Q: What does r2SCAN meta-GGA give for an O atom (bonded to 1 In, 1 Ga and 2 Zn at 1.92 to 2.26 Å) in InGaZnO4 in the amorphous phase (melt-quench model no. 7, without defects) (remark: such values missed their lab check; a learned potential made the glass)?
A: The ¹⁷O QCC (C_Q) is -1.31 MHz and the quadrupole asymmetry parameter η is 0.59.